## NiAs-type nickel(II) telluride (P6<sub>3</sub>/mmc)
r2SCAN+rVV10 results
heat of formation: -0.17 eV/atom
lab value: formation enthalpy -8.52 kcal/mol (NiAs type, 298 K)